{"formula": "a-InGaZnO (In:Ga:Zn = 1:3:6)", "case": "Zn atom (bonded to 3 O and 1 H; to 4 O without the defect; 1.69 Å from the defect) at an O vacancy holding one H (charge +1; as H on metal; the missing O was bonded to 1 Ga and 3 Zn; nearest metals Zn at 1.8 Å, Zn at 1.8 Å, Zn at 2.7 Å, Zn at 2.9 Å and Ga at 2.9 Å)", "xc": "HSE06 on r²SCAN geometries", "remark": "such values missed their lab check; a learned potential made the glass; includes a lasting rearrangement of the glass", "⁶⁷Zn NMR quadrupolar coupling parameter C_Q [MHz]": -21.5}
{"formula": "free-standing HfO2 slab (parent phase: polar orthorhombic Pca21, orientation: (111), cation layers: 6)", "case": "P ∥ c, 1 × (OH⁻ at +P, H⁺ at −P), 2 Gd_Hf + 1 V_O per 45 Å² cell, dopants in the −P surface cation layer", "xc": "r²SCAN+rVV10", "remark": "not checked against measurements; includes a lasting rearrangement of the host; sensitive to the arrangement of H; the k-mesh can miss a band edge; 4f levels left out", "ionization potential E_vac − E_VBM at the positively polarized surface [eV]": 6.51, "ionization energy (IE) at the face with negative polarization charge [eV]": 4.96, "EA (positive polar face) [eV]": 2.69, "EA of the negatively polarized surface [eV]": 1.14, "calculated band-gap energy (counting any surface states) [eV]": 3.8}
{"formula": "gaseous SiHF", "case": "name: fluorosilylene", "xc": "binary-encounter-Bethe (BEB) theory on G0W0 levels//ωB97X-D3(BJ)", "remark": "not checked against measurements", "total cross section for ionization by electron impact at 10 eV [Å²]": 0.0431, "total cross section for ionization by electron impact at 12 eV [Å²]": 0.413, "total cross section for ionization by electron impact at 15 eV [Å²]": 0.921, "total cross section for ionization by electron impact at 20 eV [Å²]": 1.93, "total cross section for ionization by electron impact at 30 eV [Å²]": 3.41, "total cross section for ionization by electron impact at 50 eV [Å²]": 4.54}
{"formula": "amorphous In-Ga-Zn oxide (In:Ga:Zn = 2:3:1)", "case": "In atom (bonded to 6 O and 1 H; to 6 O without the defect; 2.06 Å from the defect) at an O vacancy holding one H (charge +1; as H on metal; the missing O was bonded to 3 In and 1 Ga; nearest metals In at 2.3 Å, In at 2.4 Å, Ga at 2.4 Å, In at 2.5 Å and Ga at 2.8 Å)", "xc": "r2SCAN", "remark": "such values missed their lab check, which had only other elements; a learned potential made the glass", "¹¹⁵In quadrupole coupling C_Q (eQV_zz/h) [MHz]": -180, "quadrupolar asymmetry parameter η_Q": 0.77}
{"formula": "N-on-O substitutional defect near the amorphous SiO2/amorphous InGaZnO4 heterointerface", "case": "2.5 Å deep in the a-InGaZnO4 layer measured from interface 1, bonded to 1 Ga, 1 In and 1 Zn", "xc": "TASK", "remark": "one site in one model; a metastable level in HSE06; the glass itself may hold the carrier; a nearby site is lower; a lower state of another sort isn't counted; includes a wider rearrangement of the stack; not converged with the cell's size; an unsure charge correction; the same calculation in HSE06 missed its lab check", "(+4/+3) charge transition level above the a-InGaZnO4 VBM [eV]": 0.08}
{"formula": "alpha-aluminium oxide", "sg": "#167", "case": "H–Zn defect pair (H_i–Zn_Al), total spin moment of 1 μB in the +1 charge state and 0 μB in the 0 charge state", "xc": "DD-r²SCAN", "remark": "such values missed their lab check", "emission linewidth at 0 K for electron capture by the +1 charge state [eV]": 0.74}
{"formula": "4H-SiC(000-1):H (1 ML H on the top C layer) after substitution of 12.2 H nm⁻² by Br", "case": "removal of one surface atom as SiBr(g), surface area of 0.98 nm² per cell", "xc": "HSE06//r²SCAN+rVV10", "remark": "not checked against measurements; a rebuilt layer, which a real surface needn't reach; an upper bound; on the hexagonally stacked one of this polytype's two terraces", "energy required for removal at the least strongly held site found, any ligands being taken from the surface [eV]": 4.72}
{"formula": "I adatom on Rh(111) with 2.5 Me-amd per nm² preadsorbed", "case": "1.57 nm² cell, Me-amd: N,N'-dimethylacetamidinate", "xc": "optB88-vdW//rev-vdW-DF2", "remark": "the same calculation in rev-vdW-DF2 missed its lab check on clean surfaces", "adsorption energy, with more negative values meaning stronger binding [eV]": -3.39}
{"formula": "(101)-oriented alpha-cristobalite SiO2 with 4.9 Q3 Si-OH surface sites per nm²", "case": "band of the rock of CH2 bonded to two C (mixed with the C-C stretch of CH2 bonded to two C; the 3rd highest in wavenumber of 5 such; one mode per cell) at the reacting site after the step O-H* + Ir(EtCp)(cod) → O-Ir(cod)* + EtCpH (cod = 1,5-cyclooctadiene), in-plane cell area of 1.6 nm²", "xc": "rev-vdW-DF2", "remark": "not checked against measurements; the product may have lower forms", "I_IR per cell (E ⊥ surface) [km/mol]": 6.5}
{"formula": "clean m-HfO2(001)", "case": "Cl atom (in Cl4Si2; bonded to Si; one of 4 alike) of reacted Si2Cl6 (split into Cl4Si2 (on O) and 2 × Cl (on Hf)), surface coverage 0.95 nm⁻²", "xc": "r²SCAN+rVV10", "remark": "the surface is metastable, as it has a lower form; other products may be lower", "Cl-Si bond distance [Å]": 2.03, "height above the topmost non-hydrogen atom of the adsorbate-free surface [Å]": 3.6}
{"formula": "amorphous In-Zn oxide (In:Zn = 2:1)", "case": "O atom (bonded to 2 In and 1 Zn; 1.74 Å from the defect) at interstitial H (charge +1; as a hydroxyl; nearest metals Zn at 2.3 Å, In at 2.6 Å, In at 2.7 Å, In at 2.8 Å and In at 3.0 Å)", "xc": "r2SCAN", "remark": "not checked against measurements; a learned potential made the glass; without the cell's charged background, about 0.2 eV higher per unit of positive charge; with the core hole its sign may differ", "initial-state O 1s core-level shift (CLS) from the mean O binding energy in the defect-free film [eV]": -0.32, "O 1s binding energy shift in the initial-state approximation, relative to the same atom without the defect [eV]": 0.37}
{"formula": "beta-gallia", "case": "Be–Al defect pair (Be_Ga–Al_Ga), charge +1, spin 1, on the Ga site with 4 O at a mean 1.84 Å and the Ga site with 6 O at a mean 2.00 Å, about C1 symmetry, nucleus: O with 1 Be at 1.73 Å and 2 Ga at 1.93 to 2.13 Å, 2.67 Å from the atom with the most spin", "xc": "r²SCAN on HSE06 geometries", "eQV_zz/h at the ¹⁷O nucleus [MHz]": -8.15, "site spin magnetisation (Voronoi-cell integration) [electrons]": 0.661}